Simulation summary

1. Co3Zn (P4/mmm): r²SCAN unit-cell parameter a 2.542 Å, c-axis lattice parameter 7.082 Å, density 8.789 g/cm3, mean nearest-neighbour distance 2.480 Å, shortest interatomic distance d_min 2.459 Å
2. Y₃Al₄Ge₂ (P31m, trigonal), Sb at the Ge position, 1 in 6: r²SCAN unit-cell parameter a 7.159 Å, c-axis lattice parameter 4.182 Å, average distance from the impurity site to the 9 nearest atoms 3.014 Å, lattice volume change on a per-atom basis 1.751 %